Relaxed structures from a DFT study of interstitial Li at the As core of the 90° Shockley partial in BAs (F-43m)

They can include metastable forms and reference structures, such as a clean host or a free molecule. Learned potentials proposed many of the starting structures, and made any amorphous part.

The defect in the dipole's cell (As288B288Li, charge -1), relaxed in r2SCAN:
577
Lattice="16.5858 -16.6472 0.0114 18.557 16.6472 -0.0169 0 0 13.5337" pbc="T T T"
As 17.338 -14.204 0.032
B 19.247 -13.492 0.029
As 13.292 -11.443 0.019
As 19.157 -11.421 0.02
B 15.243 -10.737 0.021
B 21.073 -10.699 0.013
As 9.281 -8.683 0.015
As 15.205 -8.656 0.016
As 21.043 -8.646 0.01
B 17.162 -7.964 0.015
As 17.178 -5.889 0.015
As 22.988 -5.912 0.002
B 24.935 -5.258 0.017
B 7.256 -5.171 0.011
B 13.262 -5.176 0.01
B 19.139 -5.2 0.011
As 24.966 -3.209 0.018
As 30.655 -3.226 0
As 7.19 -3.078 0.005
As 13.338 -3.089 0.012
As 19.216 -3.128 0.013
B 3.219 -2.428 0.03
B 15.351 -2.416 0.012
B 21.181 -2.443 0.005
As 21.34 -0.367 0.005
As 32.386 -0.376 0.002
As 15.563 -0.341 0.026
B 17.545 0.35 0.01
As 17.78 2.423 0.012
As 30.012 2.368 0.021
As 6.492 2.49 0.009
As 12.059 2.554 0.025
B 25.823 3.039 0.007
B 19.768 3.12 0.009
B 31.95 3.127 0.015
B 13.995 3.178 0.011
As 25.841 5.139 -0.001
As 14.073 5.227 0.008
As 19.88 5.195 0.008
B 27.842 5.839 0
B 16.016 5.904 0.007
B 21.863 5.878 0.008
As 16.051 7.964 0.007
As 21.9 7.963 0.007
B 12.192 8.639 0.008
B 17.992 8.661 0.005
B 23.872 8.653 0.007
As 12.187 10.677 0.016
As 17.978 10.731 0.005
As 23.858 10.75 0.004
B 14.111 11.373 -0.003
B 19.915 11.433 0.005
As 19.843 13.508 0.008
B 15.954 14.178 0.002
B 26.919 -2.623 0.073
As 3.003 -0.337 0.077
B 1.012 0.356 0.051
B 6.743 0.395 0.081
As 27.263 -0.651 0.338
B 11.599 0.57 0.299
B 9.948 0.566 0.995
As 9.325 2.542 1.528
As 10.302 -3.007 1.592
As 29.509 -0.559 1.572
B 7.363 5.97 1.644
As 14.416 -14.216 1.719
B 16.341 -13.5 1.721
As 16.24 -11.428 1.712
As 22.042 -11.395 1.695
B 12.259 -10.785 1.708
B 18.175 -10.729 1.71
As 12.236 -8.674 1.701
As 18.138 -8.658 1.706
As 23.932 -8.647 1.678
B 8.289 -7.967 1.708
B 14.211 -7.97 1.709
B 20.079 -7.96 1.703
B 25.875 -8.002 1.694
As 25.874 -5.976 1.7
As 14.227 -5.876 1.709
As 20.093 -5.897 1.702
As 8.289 -5.841 1.698
B 27.81 -5.332 1.742
B 16.209 -5.195 1.708
B 22.042 -5.218 1.696
B 10.279 -5.126 1.651
As 22.102 -3.152 1.695
As 4.246 -3.103 1.722
As 16.287 -3.115 1.713
B 29.711 -2.587 1.699
B 24.056 -2.5 1.703
B 6.201 -2.365 1.733
B 12.383 -2.355 1.685
B 18.273 -2.427 1.706
As 18.444 -0.351 1.714
As 24.174 -0.418 1.674
B 20.422 0.341 1.697
B 33.249 0.345 1.705
B 14.687 0.364 1.73
As 14.892 2.44 1.705
As 20.708 2.411 1.704
As 3.644 2.456 1.713
B 28.887 2.978 1.7
B 16.853 3.127 1.706
B 22.741 3.092 1.719
B 5.52 3.197 1.692
B 11.175 3.308 1.686
As 28.829 5.115 1.694
As 16.959 5.198 1.7
As 22.842 5.176 1.703
As 11.202 5.311 1.692
B 24.851 5.83 1.71
B 13.14 5.935 1.697
B 18.92 5.893 1.7
As 13.159 7.971 1.7
As 18.962 7.969 1.699
As 24.874 7.952 1.698
B 15.089 8.657 1.699
B 20.921 8.664 1.698
As 15.075 10.711 1.699
As 20.909 10.747 1.699
B 16.996 11.419 1.697
B 22.864 11.456 1.698
As 16.926 13.486 1.696
B 18.836 14.2 1.699
As 18.631 16.291 1.711
As 27.808 -3.311 1.773
As 12.723 -0.283 1.77
B 3.972 0.377 1.779
As 26.743 2.307 1.752
As 6.038 -0.265 1.875
B 26.184 0.246 1.85
As 9.843 -0.237 3.03
B 9.403 -2.299 3.293
B 8.349 3.279 3.251
As 8.33 5.301 3.314
As 17.335 -14.205 3.413
B 19.244 -13.491 3.412
As 13.283 -11.452 3.4
As 19.153 -11.425 3.402
B 15.237 -10.744 3.401
B 21.072 -10.719 3.394
As 9.278 -8.687 3.397
As 15.203 -8.662 3.399
As 21.038 -8.663 3.392
B 11.249 -7.956 3.388
B 17.161 -7.969 3.397
B 22.968 -7.979 3.377
As 17.179 -5.893 3.397
As 22.97 -5.94 3.385
As 11.255 -5.837 3.371
B 24.912 -5.317 3.385
B 13.25 -5.161 3.401
B 19.14 -5.203 3.394
B 7.308 -5.112 3.4
As 24.922 -3.298 3.388
As 30.641 -3.208 3.415
As 13.305 -3.065 3.411
As 19.217 -3.131 3.393
As 7.298 -2.974 3.395
B 3.199 -2.433 3.407
B 15.333 -2.409 3.41
B 21.181 -2.446 3.389
As 21.334 -0.37 3.382
As 32.288 -0.385 3.361
As 2.974 -0.341 3.426
B 23.296 0.297 3.363
B 30.256 0.305 3.351
B 0.996 0.356 3.408
B 11.785 0.396 3.445
B 17.535 0.352 3.424
As 17.781 2.425 3.401
As 23.7 2.358 3.415
As 29.972 2.377 3.383
As 12.021 2.483 3.374
As 6.47 2.558 3.398
B 13.97 3.141 3.393
B 19.77 3.121 3.397
B 31.93 3.115 3.384
As 25.838 5.122 3.42
As 14.06 5.206 3.388
As 19.884 5.198 3.392
B 27.837 5.833 3.393
B 16.008 5.892 3.391
B 21.869 5.886 3.393
B 10.249 5.97 3.376
As 10.251 7.993 3.385
As 16.045 7.957 3.39
As 21.909 7.975 3.389
B 12.196 8.633 3.396
B 17.987 8.657 3.39
B 23.887 8.672 3.388
As 12.191 10.662 3.411
As 17.972 10.728 3.389
As 23.886 10.784 3.385
B 14.103 11.384 3.397
B 19.908 11.428 3.389
As 19.831 13.503 3.388
B 15.942 14.179 3.385
B 26.825 -2.603 3.464
As 15.536 -0.334 3.45
B 25.802 3.001 3.454
As 26.508 -0.597 3.704
B 6.927 0.563 3.698
B 8.57 0.559 4.406
As 9.187 2.524 4.929
As 10.289 -3.007 5.043
As 24.234 -0.56 4.952
B 7.37 5.957 5.031
As 14.392 -14.221 5.1
B 16.326 -13.509 5.102
As 16.232 -11.435 5.096
As 22.038 -11.387 5.094
B 12.279 -10.754 5.091
B 18.169 -10.736 5.094
As 12.251 -8.658 5.081
As 18.133 -8.664 5.09
As 23.935 -8.651 5.065
B 8.287 -7.971 5.09
B 14.22 -7.962 5.088
B 20.073 -7.971 5.085
B 25.872 -7.987 5.084
As 25.869 -5.958 5.091
As 14.236 -5.874 5.087
As 20.085 -5.91 5.085
As 8.289 -5.848 5.087
B 27.807 -5.31 5.104
B 16.217 -5.194 5.089
B 22.029 -5.239 5.078
B 10.273 -5.128 5.069
As 27.79 -3.28 5.127
As 22.079 -3.187 5.079
As 4.226 -3.122 5.089
As 16.301 -3.118 5.091
B 24.022 -2.577 5.07
B 29.653 -2.503 5.09
B 6.159 -2.369 5.085
B 18.289 -2.426 5.088
B 12.334 -2.349 5.124
As 18.481 -0.351 5.098
As 29.465 -0.41 5.081
B 20.46 0.345 5.083
B 33.205 0.342 5.079
B 3.851 0.372 5.126
As 26.974 2.341 5.129
As 14.876 2.439 5.095
As 20.719 2.416 5.087
As 3.64 2.461 5.093
B 16.848 3.123 5.089
B 22.739 3.096 5.087
B 28.948 3.08 5.094
B 5.523 3.216 5.094
B 11.125 3.179 5.061
As 11.173 5.238 5.064
As 16.956 5.197 5.085
As 22.841 5.179 5.084
As 28.876 5.167 5.082
B 13.119 5.897 5.079
B 18.92 5.89 5.084
B 24.841 5.855 5.09
As 13.148 7.944 5.082
As 18.961 7.965 5.081
As 24.869 7.962 5.081
B 15.083 8.642 5.081
B 20.919 8.659 5.081
As 15.072 10.699 5.083
As 20.904 10.74 5.079
B 16.991 11.42 5.08
B 22.856 11.443 5.076
As 16.922 13.493 5.081
B 18.837 14.201 5.081
As 18.625 16.292 5.079
As 5.801 -0.286 5.176
As 12.489 -0.259 5.247
B 27.497 0.298 5.216
B 14.565 0.371 5.153
As 8.675 -0.266 6.408
B 9.135 -2.329 6.667
As 21.416 -0.374 6.742
B 23.455 0.301 6.729
As 23.74 2.367 6.747
B 8.345 3.259 6.663
As 8.321 5.287 6.718
As 17.333 -14.205 6.795
B 19.243 -13.494 6.794
As 13.285 -11.448 6.787
As 19.155 -11.423 6.786
B 15.238 -10.74 6.789
B 21.07 -10.702 6.78
As 9.281 -8.684 6.784
As 15.203 -8.657 6.783
As 21.039 -8.65 6.777
B 11.255 -7.966 6.77
B 17.162 -7.965 6.783
B 22.973 -7.965 6.76
As 11.27 -5.858 6.753
As 17.18 -5.889 6.783
As 22.982 -5.921 6.77
B 24.922 -5.27 6.782
B 7.256 -5.172 6.778
B 13.262 -5.176 6.778
B 19.144 -5.2 6.78
As 24.954 -3.229 6.785
As 30.633 -3.204 6.775
As 7.191 -3.079 6.772
As 13.339 -3.089 6.779
As 19.225 -3.126 6.781
B 26.882 -2.602 6.824
B 3.217 -2.429 6.794
B 15.353 -2.416 6.781
B 21.197 -2.444 6.773
As 32.318 -0.375 6.787
As 2.996 -0.337 6.836
As 15.567 -0.341 6.795
B 17.552 0.35 6.78
B 30.346 0.29 6.792
B 0.998 0.355 6.806
B 6.744 0.394 6.847
As 17.785 2.423 6.78
As 29.985 2.364 6.79
As 6.492 2.49 6.776
As 12.058 2.554 6.793
B 25.815 3.017 6.77
B 19.775 3.117 6.778
B 31.931 3.12 6.783
B 13.993 3.178 6.779
As 25.844 5.131 6.768
As 14.072 5.227 6.776
As 19.883 5.193 6.776
B 27.838 5.839 6.771
B 16.015 5.906 6.774
B 21.867 5.875 6.777
B 10.247 5.951 6.753
As 10.249 7.982 6.759
As 16.05 7.966 6.774
As 21.902 7.961 6.774
B 12.193 8.631 6.77
B 17.991 8.663 6.772
B 23.873 8.653 6.775
As 12.186 10.664 6.777
As 17.975 10.734 6.771
As 23.858 10.75 6.77
B 14.1 11.386 6.765
B 19.913 11.434 6.771
As 19.84 13.51 6.773
B 15.937 14.184 6.77
As 27.092 -0.591 6.979
B 11.598 0.571 7.067
B 9.947 0.566 7.763
As 9.324 2.543 8.295
As 23.931 -8.644 8.447
B 10.28 -5.126 8.418
As 10.302 -3.007 8.359
B 7.362 5.972 8.412
As 14.416 -14.216 8.482
B 16.34 -13.499 8.484
As 16.241 -11.427 8.478
As 22.041 -11.394 8.462
B 12.257 -10.786 8.477
B 18.176 -10.728 8.476
As 12.237 -8.674 8.468
As 18.14 -8.656 8.473
B 8.289 -7.966 8.475
B 14.212 -7.969 8.476
B 20.082 -7.957 8.47
B 25.871 -7.996 8.463
As 25.871 -5.966 8.471
As 14.229 -5.875 8.476
As 20.099 -5.892 8.471
As 8.29 -5.84 8.465
B 27.81 -5.341 8.486
B 16.213 -5.193 8.476
B 22.049 -5.209 8.465
As 27.812 -3.33 8.5
As 4.245 -3.103 8.487
As 16.294 -3.113 8.479
As 22.121 -3.142 8.47
B 29.694 -2.565 8.48
B 24.076 -2.481 8.473
B 6.2 -2.365 8.499
B 12.384 -2.354 8.452
B 18.284 -2.426 8.474
As 29.432 -0.535 8.486
As 18.476 -0.352 8.468
As 24.251 -0.404 8.472
As 12.723 -0.283 8.537
B 20.478 0.338 8.454
B 26.191 0.279 8.545
B 33.252 0.346 8.464
B 3.97 0.377 8.54
B 14.687 0.364 8.495
As 26.734 2.303 8.487
As 14.892 2.44 8.471
As 20.736 2.408 8.463
As 3.643 2.456 8.478
B 28.872 2.969 8.472
B 16.853 3.127 8.47
B 22.773 3.075 8.464
B 5.519 3.197 8.458
B 11.174 3.309 8.453
As 28.83 5.109 8.465
As 16.959 5.199 8.466
As 22.853 5.165 8.463
As 11.201 5.312 8.46
B 24.855 5.832 8.472
B 13.139 5.936 8.464
B 18.921 5.894 8.465
As 13.158 7.972 8.466
As 18.962 7.969 8.464
As 24.875 7.952 8.465
B 15.088 8.66 8.463
B 20.921 8.665 8.463
As 15.072 10.716 8.463
As 20.909 10.748 8.463
B 16.994 11.422 8.462
B 22.863 11.456 8.463
As 16.922 13.49 8.46
B 18.833 14.201 8.461
As 18.629 16.293 8.467
As 6.036 -0.265 8.638
As 9.842 -0.237 9.797
B 8.348 3.281 10.018
B 22.977 -7.962 10.145
As 11.256 -5.836 10.138
B 9.403 -2.299 10.06
As 27.128 -0.588 10.132
B 30.389 0.296 10.127
As 30 2.365 10.144
As 12.021 2.483 10.14
B 31.943 3.122 10.15
As 8.33 5.303 10.081
B 21.871 5.883 10.15
B 10.249 5.974 10.144
As 17.339 -14.202 10.177
B 19.247 -13.487 10.178
As 13.291 -11.448 10.167
As 19.157 -11.42 10.168
B 15.242 -10.74 10.168
B 21.076 -10.712 10.161
As 9.279 -8.686 10.165
As 15.207 -8.659 10.165
As 21.044 -8.653 10.159
B 11.25 -7.955 10.155
B 17.164 -7.965 10.164
As 17.183 -5.89 10.164
As 22.986 -5.915 10.156
B 24.928 -5.265 10.158
B 13.251 -5.161 10.168
B 19.144 -5.197 10.162
B 7.308 -5.111 10.166
As 24.963 -3.222 10.167
As 30.65 -3.207 10.174
As 13.306 -3.064 10.176
As 19.229 -3.125 10.162
As 7.297 -2.974 10.162
B 26.894 -2.597 10.188
B 3.2 -2.432 10.171
B 15.336 -2.408 10.174
B 21.194 -2.438 10.161
As 21.373 -0.364 10.154
As 32.355 -0.371 10.154
As 2.978 -0.339 10.187
As 15.543 -0.334 10.209
B 23.337 0.29 10.166
B 1.005 0.357 10.166
B 11.784 0.396 10.211
B 17.548 0.352 10.179
As 17.785 2.425 10.16
As 23.712 2.353 10.18
As 6.469 2.559 10.164
B 25.806 3.001 10.196
B 13.97 3.143 10.159
B 19.775 3.118 10.151
As 25.842 5.121 10.182
As 14.06 5.208 10.155
As 19.886 5.196 10.153
B 27.84 5.833 10.159
B 16.008 5.892 10.156
As 10.251 7.998 10.152
As 16.045 7.957 10.154
As 21.91 7.974 10.151
B 12.197 8.64 10.161
B 17.987 8.657 10.155
B 23.887 8.673 10.153
As 12.192 10.671 10.169
As 17.972 10.728 10.153
As 23.886 10.784 10.151
B 14.108 11.385 10.163
B 19.908 11.429 10.154
As 19.832 13.504 10.152
B 15.952 14.185 10.153
B 6.925 0.564 10.464
B 8.568 0.559 11.172
As 9.187 2.524 11.696
As 12.253 -8.656 11.847
As 23.939 -8.644 11.831
B 25.875 -7.975 11.85
B 22.033 -5.223 11.848
B 10.273 -5.128 11.835
As 10.289 -3.007 11.81
As 24.264 -0.501 11.811
As 29.57 -0.404 11.844
B 20.45 0.345 11.842
B 33.279 0.346 11.846
As 27.012 2.345 11.848
As 20.707 2.417 11.846
B 22.719 3.107 11.832
B 11.125 3.179 11.827
As 11.174 5.238 11.83
As 16.957 5.197 11.849
As 22.835 5.186 11.845
As 28.884 5.167 11.847
B 13.119 5.901 11.847
B 18.921 5.889 11.847
B 24.839 5.853 11.85
B 7.372 5.962 11.798
As 13.147 7.95 11.849
As 18.961 7.965 11.846
As 24.869 7.962 11.847
B 15.085 8.639 11.846
B 20.919 8.658 11.845
As 15.077 10.693 11.845
As 20.905 10.74 11.844
B 16.996 11.417 11.846
B 22.856 11.443 11.843
As 16.932 13.489 11.844
B 18.846 14.201 11.848
As 14.411 -14.219 11.866
B 16.338 -13.503 11.869
As 16.239 -11.43 11.863
As 22.04 -11.384 11.86
B 12.286 -10.751 11.857
B 18.174 -10.731 11.861
As 18.137 -8.66 11.857
B 8.287 -7.971 11.856
B 14.222 -7.96 11.855
B 20.076 -7.964 11.852
As 14.237 -5.873 11.853
As 20.091 -5.903 11.853
As 25.878 -5.941 11.855
As 8.288 -5.847 11.853
B 27.818 -5.301 11.871
B 16.217 -5.193 11.854
As 27.817 -3.269 11.88
As 22.102 -3.172 11.853
As 4.225 -3.121 11.855
As 16.301 -3.117 11.856
B 24.037 -2.519 11.855
B 29.687 -2.508 11.858
B 6.159 -2.369 11.852
B 18.287 -2.425 11.852
B 12.334 -2.349 11.89
As 18.478 -0.35 11.858
As 5.801 -0.285 11.943
B 27.566 0.26 11.946
B 3.85 0.373 11.894
B 14.569 0.371 11.915
As 14.877 2.439 11.859
As 3.64 2.463 11.86
B 16.849 3.122 11.851
B 28.984 3.076 11.855
B 5.523 3.218 11.861
As 18.664 16.296 11.853
As 12.491 -0.259 12.011
As 8.675 -0.266 13.175
Li 25.536 0.861 13.231
B 9.134 -2.329 13.434
B 8.345 3.26 13.429
B 11.255 -7.966 13.536
B 22.978 -7.959 13.527
As 11.269 -5.858 13.519
B 23.301 0.28 13.484
B 30.447 0.301 13.523
As 23.644 2.393 13.525
As 8.322 5.287 13.484
B 10.248 5.951 13.517
As 10.251 7.983 13.523
